{"compound": "GaN", "system": "Zn_Ga defect, charge 0, spin 1/2, about Cs symmetry, nucleus: Ga with 4 N at 1.93 to 1.96 Å, 5.0 Å from the atom with the most spin, mean of 2 alike", "method": "DFT-HSE06", "remark": "the isotropic part lacks core polarization", "⁶⁹Ga principal hyperfine coupling constant (smallest in magnitude) [MHz]": -17.1, "⁶⁹Ga principal hyperfine coupling constant (second largest in magnitude) [MHz]": -26.0, "⁶⁹Ga A-tensor eigenvalue of largest magnitude [MHz]": -27.0}